First-principles data

r²SCAN run on diamond cubic silicon (Fd3̄m), Nᵢ–Ge_Si pair, in the q = +1 charge state (remark: such values missed their lab check; one k-point can split like atoms by about 0.3 eV; the frozen core may make Si's shifts 10 to 20% too large) finished: initial-state Si 2p core-level shift ΔEB with respect to the perfect crystal for the atom at 1.1 Å from the defect centre = 1.08 eV, initial-state Si 2p core-level shift ΔEB with respect to the perfect crystal for the atom at 2.1 Å from the defect centre = 1.39 eV, mean initial-state Si 2p binding energy shift of 2 atoms at 3.0 Å from the defect centre, relative to the pristine crystal = 0.16 eV, mean initial-state Si 2p binding energy shift of 4 atoms at 3.4 Å from the defect centre, relative to the pristine crystal = 0.34 eV, initial-state Si 2p core-level shift ΔEB with respect to the perfect crystal for the atom at 3.7 Å from the defect centre = 0.98 eV, initial-state Si 2p core-level shift ΔEB with respect to the perfect crystal for the atom at 4.0 Å from the defect centre = 0.48 eV
r²SCAN run on zircon-type ZrSiO₄, v_Zr–v_O pair, in the q = -2 charge state (remark: such values missed their lab check) finished: initial-state Si 2p core-level shift ΔEB with respect to the perfect crystal for the atom at 3.3 Å from the defect centre = -0.84 eV, initial-state O 1s ΔBE referenced to the defect-free host (1 atom, distance to defect center 3.4 Å, algebraic minimum over 2 nonequivalent sites at that distance) = -1.54 eV, O 1s BE(defective) − BE(pristine), initial state only, 2-atom mean for the higher-valued of 2 kinds of site at 3.4 Å from the defect centre = -0.45 eV, initial-state Si 2p core-level shift ΔEB with respect to the perfect crystal for the atom at 3.5 Å from the defect centre = 0.09 eV, initial-state O 1s core-level shift ΔEB with respect to the perfect crystal for the atom at 3.5 Å from the defect centre = 0.10 eV, initial-state O 1s core-level shift ΔEB with respect to the perfect crystal for the atom at 5.2 Å from the defect centre = 0.76 eV
r²SCAN run on hafnium silicate (HfSiO₄) (I4₁/amd), v_O–F_O pair, in the q = +1 charge state (remark: such values missed their lab check; the frozen core may make Si's shifts 10 to 20% too large) finished: initial-state Si 2p core-level shift ΔEB with respect to the perfect crystal for the atom at 0.9 Å from the defect centre = 0.41 eV
r²SCAN run on beta-silicon nitride, v_N–C_N pair, q = +2, N sites with N–Si = 1.73 Å (×3) and N–Si = 1.73–1.74 Å (×3), respectively (remark: such values missed their lab check; the frozen core may make Si's shifts 10 to 20% too large) finished: initial-state Si 2p core-level shift ΔEB with respect to the perfect crystal for the atom at 1.5 Å from the defect centre = 0.48 eV, initial-state Si 2p core-level shift ΔEB with respect to the perfect crystal for the atom at 2.6 Å from the defect centre = 1.81 eV, mean initial-state Si 2p binding energy shift of 2 atoms at 2.7 Å from the defect centre, relative to the pristine crystal = 0.14 eV, initial-state Si 2p core-level shift ΔEB with respect to the perfect crystal for the atom at 3.7 Å from the defect centre = 1.84 eV
r²SCAN run on 4H-silicon carbide (P6₃mc), Fᵢ–Si_C pair, polytype 4H, defect charge -1, C position with 4-fold Si coordination at 1.88-1.90 Å (remark: such values missed their lab check; the frozen core may make Si's shifts 10 to 20% too large) finished: initial-state Si 2p core-level shift ΔEB with respect to the perfect crystal for the atom at 1.1 Å from the defect centre = -3.21 eV, initial-state Si 2p core-level shift ΔEB with respect to the perfect crystal for the atom at 1.8 Å from the defect centre = -0.94 eV, mean initial-state Si 2p binding energy shift of 2 atoms at 2.2 Å from the defect centre, relative to the pristine crystal = -0.98 eV, mean initial-state Si 2p binding energy shift of 2 atoms at 2.7 Å from the defect centre, relative to the pristine crystal = -0.15 eV, initial-state Si 2p core-level shift ΔEB with respect to the perfect crystal for the atom at 3.0 Å from the defect centre = -0.25 eV, initial-state Si 2p core-level shift ΔEB with respect to the perfect crystal for the atom at 3.2 Å from the defect centre = -1.08 eV
r²SCAN run on alpha-quartz SiO2 (P3221), vacancy of Si next to interstitial H, charge -1 (remark: such values missed their lab check; the frozen core may make Si's shifts 10 to 20% too large) finished: initial-state Si 2p core-level shift ΔEB with respect to the perfect crystal for the atom at 2.7 Å from the defect centre = -1.34 eV, initial-state Si 2p core-level shift ΔEB with respect to the perfect crystal for the atom at 2.8 Å from the defect centre = -1.96 eV, initial-state Si 2p core-level shift ΔEB with respect to the perfect crystal for the atom at 3.0 Å from the defect centre = -0.07 eV, initial-state Si 2p core-level shift ΔEB with respect to the perfect crystal for the atom at 3.1 Å from the defect centre = -0.01 eV
r²SCAN run on zinc blende SiGe (F4̄3m), Hᵢ–Hᵢ pair, ordered alloy, charge state 0 (remark: such values missed their lab check; one k-point can split like atoms by about 0.3 eV; the frozen core may make Si's shifts 10 to 20% too large) finished: mean initial-state Si 2p binding energy shift of 2 atoms at 2.4 Å from the defect centre, relative to the pristine crystal = 0.03 eV, mean initial-state Si 2p binding energy shift of 2 atoms at 2.5 Å from the defect centre, relative to the pristine crystal = 0.04 eV, mean initial-state Si 2p binding energy shift of 4 atoms at 4.6 Å from the defect centre, relative to the pristine crystal = 0.00 eV
r²SCAN run on sinoite (disilicon dinitride oxide), v_N defect, in the q = -1 charge state (remark: such values missed their lab check; the frozen core may make Si's shifts 10 to 20% too large) finished: initial-state Si 2p core-level shift ΔEB with respect to the perfect crystal for the atom at 1.2 Å from the defect centre = -0.90 eV, initial-state Si 2p core-level shift ΔEB with respect to the perfect crystal for the atom at 1.7 Å from the defect centre = -1.34 eV, initial-state Si 2p core-level shift ΔEB with respect to the perfect crystal for the atom at 1.8 Å from the defect centre = -1.67 eV, initial-state Si 2p core-level shift ΔEB with respect to the perfect crystal for the atom at 3.1 Å from the defect centre = -0.59 eV, initial-state Si 2p core-level shift ΔEB with respect to the perfect crystal for the atom at 3.3 Å from the defect centre = -0.89 eV, initial-state Si 2p core-level shift ΔEB with respect to the perfect crystal for the atom at 3.5 Å from the defect centre = -0.94 eV